DFT results

rev-vdW-DF2//r2SCAN+rVV10 gives the reaction Ru(dmbd)(CO)3 → Ru(CO)3* + dmbd* (Ru(dmbd)(CO)3 = tricarbonyl(2,3-dimethylbutadiene)ruthenium) at a full inhibitor layer of aniline (bound by aniline → C6H6N* + ½ H2; 4.5 per nm²) on clean (100) surface of TiN (1.78 nm² surface unit cell) (remark: not checked against measurements; from a constrained structure, not a true saddle; its electronic state is in doubt; the inhibitors move aside, over an unknown barrier) a reaction barrier from the adsorbed state of 6.23 eV.
r2SCAN+rVV10 gives the etch step (*Ge)2(*SiH)GeF + HF(g) → (*Ge)2GeF2 + *SiH2 (HF breaking the Ge-Si dimer bond) on (100)-(2×1) Si0.5Ge0.5 with one H on each dimer atom (surface unit cell of 1.22 nm²) (remark: this method missed its lab check on barriers; one random arrangement of the alloy) an energy barrier from the adsorbed state of 1.53 eV, an energy of the transition state relative to the isolated reactants of 1.05 eV and an activation energy of the reverse reaction of 1.87 eV.
r2SCAN+rVV10 gives the reaction O-MoCl2(OH)2* + H2O → O-MoCl(OH)3* + HCl (co-reactant's ligand exchange; following O-H* + MoCl5 → O-MoCl4* + HCl and then O-MoCl4* + H2O → O-MoCl3(OH)* + HCl and then O-MoCl3(OH)* + H2O → O-MoCl2(OH)2* + HCl; the grafted Mo is bonded to one O of the surface) on α-cristobalite SiO2(101) with 4.9 single silanols per nm² (1.63 nm² cell) (remark: this method missed its lab check on barriers; a lower path may exist; other bonds change too) an energy barrier measured from the adsorbed state of 0.73 eV, an apparent activation energy (TS relative to the separated reactants) of -0.13 eV, a backward barrier from an intermediate of 0.46 eV and a ΔE‡_overall, largest rise from any state to a subsequent one, desorption step included of 1.08 eV.
rev-vdW-DF2//r2SCAN+rVV10 predicts that the ligand transfer F* + SiCl(CH3)3 → Cl* + SiF(CH3)3, which hands Cl to a top Zr atom (originally bonded to 6 F) on beta-ZrF4 (100) (surface unit cell of 1.54 nm²) (remark: r2SCAN+rVV10 missed its lab check on barriers; a lower path may exist) has an energy barrier from the adsorbed state of 0.94 eV, an energy of the transition state relative to the isolated reactants of 0.12 eV, a reverse barrier height referenced to the adsorbed products of 0.85 eV and a max_(i<j) (E_j − E_i) along the reaction path, including desorption of 0.94 eV.
HSE06-D3(BJ)//r2SCAN+rVV10 with a ωB97M-V cluster correction gives the reaction AsH2C(CH3)3(g) → AsHC(CH3)3* + H* (dissociative adsorption) at the two atoms of one dimer (bare Si and bare Si) on (001)-oriented Si with an otherwise Cl-saturated 2×1 surface reconstruction (2.36 nm² surface cell) (remark: r2SCAN+rVV10 missed its lab check on barriers) a reaction barrier with respect to the adsorbed initial state of 1.06 eV, a ΔE‡ relative to separated reactants of -0.81 eV and an activation barrier for the reverse reaction of 1.77 eV.
HSE06-D3(BJ)//r2SCAN+rVV10 with a ωB97M-V cluster correction gives the etch step (*N)2(*NH)SiF + HF(g) + HF(g) → (*N)2SiF2···*NH2 + HF(g) (HF adding across the Si-N back bond (to *NH), with a second HF as the proton's relay) on (0001) face of beta-Si3N4 bearing 6.0 fluorine atoms and 6.0 NH groups per square nanometer (1.50 nm² supercell) (remark: r2SCAN+rVV10 missed its lab check on barriers; a lower path may exist) an activation energy E_a with respect to the adsorbed reactant state of 1.15 eV, an E(TS) − E(separated reactants) of 0.49 eV and a reverse activation barrier with respect to the adsorbed final state of 0.55 eV.
rev-vdW-DF2//r2SCAN+rVV10 gives the reaction O-[C4H12NSi]* + Hf(NEtMe)4 → O-Hf(NEtMe)3* + [C4H12NSi]NEtMe (Hf(NEtMe)4 = tetrakis(ethylmethylamido)hafnium) at a full inhibitor layer of bis(dimethylamino)dimethylsilane (bound by SiMe2(NMe2)2 + H* → SiC4H12N* + C2H7N; 1.7 per nm²), less one molecule per cell, on amorphous HfO2 with 6.7 OH per nm² (1.19 nm² cell) (remark: not checked against measurements; crowded by its periodic images; from a constrained structure, not a true saddle; one patch of a glass that a learned potential made) a reaction barrier from the adsorbed state of 1.34 eV.
rev-vdW-DF2//r2SCAN+rVV10 predicts that the reaction O-H* + Mo(NtBu)2(NMe2)2 → O-Mo(NtBu)2(NMe2)* + HNMe2 (Mo(NtBu)2(NMe2)2 = bis(tert-butylimido)bis(dimethylamido)molybdenum) at a full inhibitor layer of acetylacetone (enol) (bound by Hacac + OH* → C5H7O2* + H2O; 3.6 per nm²), less one molecule per cell, on amorphous Al2O3 with 7.2 OH per 100 Å² of surface (1.11 nm² surface unit cell) (remark: not checked against measurements; a lower path may exist; crowded by its periodic images; one patch of a glass that a learned potential made; the slab has a lower form) has a reaction barrier from the adsorbed state of 2.05 eV.
r2SCAN+rVV10 gives the reaction SnCl3* → SnCl2* + Cl* (decomposition of an adsorbed fragment; the group's Cl moves to a surface Ge atom that is bonded to its site, and its Sn atom bonds to a surface Ge atom that is bonded to its site) at neighbouring atoms of two dimers in one row (Ge-SnCl3 and Ge-Cl) on Ge(001)-(2×1) with no spectator adsorbates around the reaction site (surface cell area 2.56 nm²) (remark: this method missed its lab check on barriers; the initial surface has a lower form; the reference surface relaxed to a lower form; the saddle covers only part of the step; the saddle may be that of another motion; the surface rearranged as it relaxed) a forward activation energy of 0.08 eV.
r2SCAN+rVV10 predicts that the etch step *PtF5 + *F → PtF6(g) (the Pt is an adatom, and takes F from the terrace) on Pt(111) with 8.4×10¹⁴ cm⁻² F adsorbed on the terrace (surface unit cell of 1.07 nm²) (remark: not checked against measurements; its electronic state is in doubt) has a barrier height measured from the initial state of the reaction path of 1.00 eV and a reverse barrier height referenced to the adsorbed products of 0.89 eV.
r2SCAN+rVV10 predicts that the reaction Hf(MeCp)2Me(OMe) → Hf(MeCp)2(OMe)* + Me* (Hf(MeCp)2Me(OMe) = methoxo(methyl)bis(methylcyclopentadienyl)hafnium) on hydroxylated monoclinic ZrO2(-111), with 4.5 bridging OH per nm² (1.33 nm² cell) (remark: this method missed its lab check on barriers; includes a rearrangement of the surface) has a reaction barrier from the adsorbed state of 1.04 eV.
optB88-vdW//r2SCAN+rVV10 predicts that the reaction iPrOH → OiPr* + H* (by O-H scission; iPrOH = isopropanol) on clean W(110) (1.13 nm² surface unit cell) (remark: r2SCAN+rVV10 missed its lab check on barriers) has a reaction barrier from the adsorbed state of 0.35 eV and an apparent barrier (transition state vs. separated reactants) of -0.74 eV.
optB88-vdW//r2SCAN+rVV10 gives the reaction Zr(NMe2)4 → C8H23N4Zr* + H* (by C-H scission; Zr(NMe2)4 = tetrakis(dimethylamido)zirconium) on clean Mo(110) (1.12 nm² surface unit cell) (remark: r2SCAN+rVV10 missed its lab check on barriers; crowded by its periodic images) a reaction barrier from the adsorbed state of 0.48 eV and an apparent barrier (transition state vs. separated reactants) of -2.93 eV.
RPBE//r2SCAN+rVV10 gives the etch step Cl2(g) → Cl (on 1 O) + Cl (on 1 Ti) (Cl2 breaking its Cl-Cl bond) on clean anatase TiO2(101) (surface unit cell of 1.16 nm²) (remark: not checked against measurements) an energy barrier from the adsorbed state of 1.10 eV, an energy of the transition state relative to the isolated reactants of 1.24 eV, an activation energy of the reverse reaction of 0.55 eV and an overall activation energy, taken as the largest climb from any state to a later one of 1.24 eV.
r2SCAN+rVV10 gives the reaction EtSH → C2H5S* + H* (EtSH = ethanethiol) on bare Ru(0001) (1.01 nm² cell) (remark: this method missed its lab check on barriers) a reaction barrier from the adsorbed state of 0.18 eV and an apparent barrier (transition state vs. separated reactants) of -1.76 eV.
rev-vdW-DF2//r2SCAN+rVV10 predicts that the reaction PH3(g) → PH2* + H* (dissociative adsorption) at the two atoms of one dimer (bare As and bare As) on adsorbate-free c(4×4)β GaAs(001) (for the centre dimer of a block in a cell of 1.28 nm²) (remark: r2SCAN+rVV10 missed its lab check on barriers) has an energy barrier measured from the adsorbed state of 1.84 eV, an apparent activation energy (TS relative to the separated reactants) of 1.59 eV and an overall reaction barrier, maximum energy rise from any state to a subsequent state of 1.84 eV.